Simulation summary

According to DFT-HSE06, NiAuIn2 in P-3m1 has a lowest optical phonon at the zone centre (negative if imaginary) of 102.7 cm⁻¹.

At the DFT-PBEsol level, Ba2AuP in Fm-3m (+0.75% biaxial strain in the (111) plane) (remark: doubtful) shows a mean electronic relative permittivity of 19.94 and a long-wavelength refractive index (mean over directions) of 4.466.